{"formula": "Cs2TiSnW2O8(AsO4)2", "sg": "P1", "case": "(001) surface", "xc": "DFT (r2SCAN)", "surface energy [J/m2]": 0.3}
{"formula": "B2P2O7F2", "sg": "P1", "xc": "DFT (r2SCAN)", "remark": "without LO-TO splitting", "highest zone-center phonon [cm-1]": 1234}
{"formula": "Bi2DyO4I", "sg": "P4/mmm", "xc": "DFT (r2SCAN)", "remark": "4f moments left out", "magnetic moment [μB/atom]": 0.0}
{"formula": "TcTa", "sg": "Pm-3m", "case": "(110) surface plane", "xc": "DFT (r2SCAN)", "work function [eV]": 4.7}
{"formula": "CoThSb", "sg": "F-43m", "case": "temperature: 300, mass of: Co, mass: 30.0", "xc": "Boltzmann equation in r2SCAN, with Co's mass set to 30", "share of the lattice thermal conductivity that is tunnelling between modes at 300 K by the Boltzmann equation in r2SCAN, with one element's mass changed [%]": 3.00, "share of the heat-carrying phonons' scattering that is by four-phonon collisions at 300 K by the Boltzmann equation in r2SCAN, with one element's mass changed [%]": 9.0, "free path beyond which half of the heat is carried at 300 K by the Boltzmann equation in r2SCAN, with one element's mass changed [nm]": 27.5, "lattice thermal conductivity along a at 300 K by the Boltzmann equation in r2SCAN, with one element's mass changed [W/(m K)]": 5.60, "lattice thermal conductivity along b at 300 K by the Boltzmann equation in r2SCAN, with one element's mass changed [W/(m K)]": 5.60, "lattice thermal conductivity along c at 300 K by the Boltzmann equation in r2SCAN, with one element's mass changed [W/(m K)]": 5.60}
{"formula": "Al2Au2SrBa2O5", "sg": "I212121", "xc": "DFT (r2SCAN)", "bulk modulus [GPa]": 79}
{"formula": "ScO2", "sg": "C2/m", "xc": "hybrid DFT (HSE06)", "computed band gap [eV]": 5.3}
{"formula": "PtMgTeO6", "sg": "P-31c", "xc": "DFT (r2SCAN)", "lattice thermal conductivity along a at 300 K by the Boltzmann equation in r2SCAN [W/(m K)]": 22.92, "lattice thermal conductivity along b at 300 K by the Boltzmann equation in r2SCAN [W/(m K)]": 22.92, "lattice thermal conductivity along c at 300 K by the Boltzmann equation in r2SCAN [W/(m K)]": 5.83, "free path beyond which half of the heat is carried at 300 K by the Boltzmann equation in r2SCAN [nm]": 56.6, "mean lattice thermal conductivity with one isotope of each element at 300 K by the Boltzmann equation in r2SCAN [W/(m K)]": 17.66, "share of the heat-carrying phonons' scattering that is by four-phonon collisions at 300 K by the Boltzmann equation in r2SCAN [%]": 4.1}
{"formula": "BeCoFeV", "sg": "F-43m", "xc": "DFT (r2SCAN)", "magnetic moment [μB/atom]": 0.0}
{"formula": "MoS2O4", "sg": "P4/nmm", "xc": "r2SCAN+U", "largest atomic moment [μB]": 1.58, "magnetisation [T]": 0.00, "lead of parallel spins over the best other order [meV per magnetic atom]": -3}
{"formula": "BiLiSe2", "sg": "P41212", "xc": "hybrid DFT (HSE06)", "computed least direct gap [eV]": 0.92}
{"formula": "KAuS", "sg": "I4/mmm", "xc": "r2SCAN+rVV10", "magnetic moment [μB/atom]": 0.0}